Simulation summary

When lithium metagermanate in Cmc2$_1$ is calculated with PBEsol, the minimum optical phonon frequency ω$_{min}$ at the Γ point (imaginary modes negative) is 150.1 cm-1, the average κ$_L$ at 300 K is 12.21 W/m-K and the isotopically pure lattice thermal conductivity κ$_{pure}$ at 300 K, averaged over x, y and z is 12.49 W/m-K.
We ran PBEsol on BaCaPdGa in R3m and found that its C33 is 18.51 GPa, its C44 is 7.25 GPa, its polarization-averaged intraband plasma energy is 3.347 eV, its basal-plane Drude plasma energy ħω_p is 3.628 eV, its bare c-axis plasma frequency ω$_p$,c is 2.700 eV and its orientation-averaged ρλ product is 18.84 10⁻¹⁶ Ω m².
When VCo3Te4 in P-43m is calculated with PBEsol, the volume per atom is 21 Å³/atom.
We ran PET-OMAD-S (machine-learned potential) on La$_2$AgAl$_7$ in P4mm and found that its B$_0$ is 71 GPa.
When LiScC in F-43m is calculated with TASK, the hole eff. mass (directional harmonic avg.) is 1.058 mₑ.
When BaTiAs$_2$O$_8$ in P$\bar{3}$m1 is calculated with PBEsol, the hole eff. mass (directional harmonic avg.) is 1.785 mₑ, the G$_{VRH}$ is 38.01 GPa, the Hill Young's modulus E$_H$ is 96.11 GPa, the C11 is 160.6 GPa and the C12 is 89.48 GPa.
We ran PBEsol on RuIr in P4/nmm (on the lattice of RuNi) and found that its DOS within ~0.2 eV of E$_F$ is 0.732 states/eV per atom, its mean Fermi speed is 7.466 10⁵ m/s, its polarization-averaged intraband plasma energy is 10.90 eV, its basal-plane Drude plasma energy ħω_p is 11.32 eV, its bare c-axis plasma frequency ω$_p$,c is 10.01 eV and its orientation-averaged ρλ product is 3.765 10⁻¹⁶ Ω m².
When CaPdAlSi$_2$ in I$\bar{4}$m2 is calculated with HSE06, the minimum optical phonon frequency ω$_{min}$ at the Γ point (imaginary modes negative) is 91.75 cm-1.
When Ti$_2$WRu in Fm$\bar{3}$m is calculated with r²SCAN, the DOS within ~0.2 eV of E$_F$ is 0.920 states/eV per atom, the mean Fermi speed is 4.901 10⁵ m/s, the polarization-averaged intraband plasma energy is 7.085 eV and the orientation-averaged ρλ product is 6.349 10⁻¹⁶ Ω m².
When MgAl$_2$HfO$_6$ in R3 is calculated with r²SCAN, the effective mass of electrons is 0.84 mₑ.
We ran PBEsol on ordered Ba$_{0.5}$Ca$_{0.5}$ZnAg in P$\bar{3}$m1 (remark: without LO-TO splitting) and found that its top zone-centre optical mode is 188 cm-1.
When SrMgSi$_4$ in P6/mmm is calculated with PET-MAD-S 1.6 (machine-learned potential), the volume per atom is 20 Å³/atom.
When Nb$_5$In$_3$ in Cmmm is calculated with AM05, the calculated bandgap is 0.0 eV.
When lead tetrafluoride in I4/mmm ((001) plane strained biaxially by +1.5%, remaining dimensions unchanged) is calculated with LDA, the ΔE vs. the undeformed cell is 4.735 meV/atom and the average of the two in-plane principal stresses (tension taken as positive) is 3.679 GPa.
When VNbP$_2$ in Pmc2$_1$ is calculated with PBEsol, the θ$_D$ from the mean sound velocity is 599.5 K.
When rubidium hexafluorohafnate in P$\bar{3}$m1 is calculated with PBEsol, the minimum optical phonon frequency ω$_{min}$ at the Γ point (imaginary modes negative) is 19.24 cm-1, the mean electronic dielectric constant ε$_∞$ is 2.224, the directionally averaged long-wavelength refractive index is 1.491 and the birefringence (n$_e$ − n$_o$) is -0.018.
When SrAl2S4 in I422 (+1.6% biaxial strain in the (110) plane) is calculated with HSE06 (remark: without LO-TO splitting), the top zone-centre optical mode is 509 cm-1.
When Ca$_2$ZnO$_3$ in Immm is calculated with LDA, the effective mass of electrons is 0.34 mₑ.
We ran HSE06 on Al$_3$W$_2$V in P4/mmm (remark: doubtful: the cell isn't fully relaxed) and found that its calculated bandgap is 0.0 eV.
We ran r2SCAN+D3(BJ) on SiGe$_2$P$_3$ in P$\bar{1}$ and found that its highest Γ-point phonon frequency of the simulation cell is 488.2 cm-1 and its ΔE$_{mix}$ vs. R$\bar{3}$m SiP and R$\bar{3}$m GeP is 1.000 meV/atom.
When ZnPb$_3$S$_4$ in C2/m is calculated with PBEsol, the volume per atom is 23 Å³/atom.
We ran revPBE0 on ordered Cd$_{0.5}$Mg$_{0.5}$S$_{0.5}$Te$_{0.5}$ in Pmm2 ((100) plane strained biaxially by -2.25%, remaining dimensions unchanged) and found that its calculated smallest direct gap is 2.633 eV.
We ran rev-vdW-DF2 on BaCu$_2$GeSe$_4$ in I222 (under biaxial strain of -1.5% in the (001) plane) and found that its volume per atom is 26 Å³/atom.
When Zr3V3SiAs2 in P-62m is calculated with AM05, the DOS within ~0.2 eV of E$_F$ is 0.722 states/eV per atom, the spin polarization near E$_F$ is 36.10 % and the highest spin moment of any atom is 0.981 μB.
We ran PBEsol on marcasite FeTe2 in Pnnm (at 4.5 GPa) (remark: without LO-TO splitting) and found that its top zone-centre optical mode is 295 cm-1.
When Cu$_2$PbCl$_6$ in R3 is calculated with mTASK, the DOS within ~0.2 eV of E$_F$ is 0.609 states/eV per atom.
We ran DD-RSH-CAM on Rb2TiF4Cl2 in C2/m and found that its calculated smallest direct gap is 7.850 eV.
We ran PBEsol on ordered In$_{0.125}$Al$_{0.875}$As$_{0.625}$Sb$_{0.375}$ in R3m and found that its effective mass of electrons is 0.08 mₑ.
When Y$_2$PtNi in P4/mmm is calculated with PBEsol, the B$_0$ is 106 GPa.
When LiSrTlCl$_6$ in P312 is calculated with mTASK, the hole eff. mass (directional harmonic avg.) is 1.944 mₑ.
When K$_2$LiTlCl$_6$ in Fm$\bar{3}$m is calculated with HSE06, the calculated smallest direct gap is 2.946 eV.
We ran SevenNet-l3i5 (machine-learned potential) on La$_2$Ni$_2$GaAs in P$\bar{6}$m2 and found that its volume per atom is 21 Å³/atom.